Simulation summary

zirconium nitride Zr<sub>3</sub>N<sub>2</sub> [Immm, orthorhombic] by r2SCAN => slope of ω(P) for the highest-energy phonon 3.9 cm-1/GPa, mode Grüneisen parameter of the highest-frequency phonon 1.43, minimum phonon Gruneisen parameter with a low-frequency cutoff of 50 cm-1 0.45, incompressibility 191 GPa
indium silicide InSi<sub>23</sub> [Pm-3n, cubic] by r2SCAN => slope of ω(P) for the highest-energy phonon 9.0 cm-1/GPa, mode Grüneisen parameter of the highest-frequency phonon 1.58, minimum phonon Gruneisen parameter with a low-frequency cutoff of 50 cm-1 -0.88, incompressibility 83 GPa
ordered Mg<sub>0.5</sub>Cd<sub>0.5</sub>O [R-3m, rhombohedral] by r2SCAN => slope of ω(P) for the highest-energy phonon 4.4 cm-1/GPa, mode Grüneisen parameter of the highest-frequency phonon 1.30, minimum phonon Gruneisen parameter with a low-frequency cutoff of 50 cm-1 1.3, incompressibility 154 GPa
barium chromium oxide Ba<sub>5</sub>Cr<sub>5</sub>O<sub>14</sub> [C2/m, monoclinic] by r²SCAN+U => slope of ω(P) for the highest-energy phonon 4.5 cm-1/GPa, mode Grüneisen parameter of the highest-frequency phonon 0.58, minimum phonon Gruneisen parameter with a low-frequency cutoff of 50 cm-1 0.23, incompressibility 109 GPa
nickel platinum silicide NiPt<sub>3</sub>Si<sub>4</sub> [P2<sub>1</sub>/m, monoclinic] by r2SCAN => slope of ω(P) for the highest-energy phonon 3.1 cm-1/GPa, mode Grüneisen parameter of the highest-frequency phonon 1.34, minimum phonon Gruneisen parameter with a low-frequency cutoff of 50 cm-1 1.25, incompressibility 188 GPa
silver magnesium fluoride Ag<sub>2</sub>MgF<sub>8</sub> [P2<sub>1</sub>/c, monoclinic] by r2SCAN => slope of ω(P) for the highest-energy phonon 4.3 cm-1/GPa, mode Grüneisen parameter of the highest-frequency phonon 0.21, minimum phonon Gruneisen parameter with a low-frequency cutoff of 50 cm-1 -0.4, incompressibility 31 GPa
calcium copper phosphide CaCu<sub>4</sub>P<sub>2</sub> [P4<sub>2</sub>/mnm, tetragonal] by r2SCAN => slope of ω(P) for the highest-energy phonon 4.4 cm-1/GPa, mode Grüneisen parameter of the highest-frequency phonon 1.62, minimum phonon Gruneisen parameter with a low-frequency cutoff of 50 cm-1 1.14, incompressibility 115 GPa
YPdGa2 [Cmcm] by r2SCAN => slope of ω(P) for the highest-energy phonon 3.5 cm-1/GPa, mode Grüneisen parameter of the highest-frequency phonon 1.66, minimum phonon Gruneisen parameter with a low-frequency cutoff of 50 cm-1 1.5, incompressibility 106 GPa
CuGaTeSe [Cc, monoclinic] by r²SCAN+rVV10 => slope of ω(P) for the highest-energy phonon 5.9 cm-1/GPa, mode Grüneisen parameter of the highest-frequency phonon 1.61, minimum phonon Gruneisen parameter with a low-frequency cutoff of 50 cm-1 -1.2, incompressibility 65 GPa
lithium zinc tin sulfide Li<sub>2</sub>ZnSnS<sub>4</sub> [Pc, monoclinic] by r2SCAN => slope of ω(P) for the highest-energy phonon 15.2 cm-1/GPa, mode Grüneisen parameter of the highest-frequency phonon 1.63, minimum phonon Gruneisen parameter with a low-frequency cutoff of 50 cm-1 -0.8, incompressibility 42 GPa
Dy<sub>2</sub>O<sub>2</sub>Te [I4/mmm, tetragonal] by r2SCAN => slope of ω(P) for the highest-energy phonon 5.7 cm-1/GPa, mode Grüneisen parameter of the highest-frequency phonon 0.95, minimum phonon Gruneisen parameter with a low-frequency cutoff of 50 cm-1 0.75, incompressibility 87 GPa
high-pressure clinoenstatite (MgSiO<sub>3</sub>) by r2SCAN => slope of ω(P) for the highest-energy phonon 5.6 cm-1/GPa, mode Grüneisen parameter of the highest-frequency phonon 0.58, incompressibility 112 GPa [experiment: bulk modulus = 106.9 GPa (high-pressure clinoenstatite, 300 K, isothermal, uncertainty 26 GPa)]
intermetallic LaCuAl<sub>3</sub> [I4mm, tetragonal] by r2SCAN => slope of ω(P) for the highest-energy phonon 6.0 cm-1/GPa, mode Grüneisen parameter of the highest-frequency phonon 1.57, minimum phonon Gruneisen parameter with a low-frequency cutoff of 50 cm-1 1.41, incompressibility 86 GPa
pyrochlore Bi<sub>2</sub>Ru<sub>2</sub>O<sub>7</sub> by r2SCAN => slope of ω(P) for the highest-energy phonon 6.0 cm-1/GPa, mode Grüneisen parameter of the highest-frequency phonon 1.72, minimum phonon Gruneisen parameter with a low-frequency cutoff of 50 cm-1 -0.12, incompressibility 189 GPa
beta-VO(SO<sub>4</sub>) [Pnma, orthorhombic] by r²SCAN+U => slope of ω(P) for the highest-energy phonon 2.3 cm-1/GPa, mode Grüneisen parameter of the highest-frequency phonon 0.10, minimum phonon Gruneisen parameter with a low-frequency cutoff of 50 cm-1 -4.6, incompressibility 53 GPa
Tm6Zn23 [Fm-3m] by r2SCAN => slope of ω(P) for the highest-energy phonon 4.8 cm-1/GPa, mode Grüneisen parameter of the highest-frequency phonon 1.80, minimum phonon Gruneisen parameter with a low-frequency cutoff of 50 cm-1 1.5, incompressibility 89 GPa
hafnium aluminum nitride Hf<sub>6</sub>Al<sub>2</sub>N [Fm-3m, cubic] by r2SCAN => slope of ω(P) for the highest-energy phonon 6.2 cm-1/GPa, mode Grüneisen parameter of the highest-frequency phonon 1.70, minimum phonon Gruneisen parameter with a low-frequency cutoff of 50 cm-1 0.5, incompressibility 138 GPa
magnesium cadmium zinc oxide Mg<sub>30</sub>CdZnO<sub>32</sub> [P4/mmm, tetragonal] by r2SCAN => slope of ω(P) for the highest-energy phonon 4.5 cm-1/GPa, mode Grüneisen parameter of the highest-frequency phonon 1.15, minimum phonon Gruneisen parameter with a low-frequency cutoff of 50 cm-1 0.43, incompressibility 166 GPa
Ag6 F12 Ru1 [#148] by r2SCAN => slope of ω(P) for the highest-energy phonon -1.0 cm-1/GPa, mode Grüneisen parameter of the highest-frequency phonon -0.08, minimum phonon Gruneisen parameter with a low-frequency cutoff of 50 cm-1 -0.5, incompressibility 49 GPa
Ge2TeS [P21/m] by r2SCAN => slope of ω(P) for the highest-energy phonon -2.4 cm-1/GPa, mode Grüneisen parameter of the highest-frequency phonon -0.15, minimum phonon Gruneisen parameter with a low-frequency cutoff of 50 cm-1 -4.2, incompressibility 18 GPa
cobalt platinum oxide CoPtO<sub>2</sub> [R-3m, rhombohedral] by r²SCAN+U => slope of ω(P) for the highest-energy phonon 3.9 cm-1/GPa, mode Grüneisen parameter of the highest-frequency phonon 1.34, minimum phonon Gruneisen parameter with a low-frequency cutoff of 50 cm-1 0.5, incompressibility 254 GPa
intermetallic SrPd [Cmcm, orthorhombic] by r2SCAN => slope of ω(P) for the highest-energy phonon 4.1 cm-1/GPa, mode Grüneisen parameter of the highest-frequency phonon 1.20, minimum phonon Gruneisen parameter with a low-frequency cutoff of 50 cm-1 0.4, incompressibility 42 GPa
CaNi<sub>3</sub>(P<sub>2</sub>O<sub>7</sub>)<sub>2</sub> [P2<sub>1</sub>/c, monoclinic] by r²SCAN+U => slope of ω(P) for the highest-energy phonon 5.6 cm-1/GPa, mode Grüneisen parameter of the highest-frequency phonon 0.50, minimum phonon Gruneisen parameter with a low-frequency cutoff of 50 cm-1 0.23, incompressibility 109 GPa
Ba3CaIrO6 [R-3c] by r2SCAN => slope of ω(P) for the highest-energy phonon 5.1 cm-1/GPa, mode Grüneisen parameter of the highest-frequency phonon 0.91, minimum phonon Gruneisen parameter with a low-frequency cutoff of 50 cm-1 0.6, incompressibility 104 GPa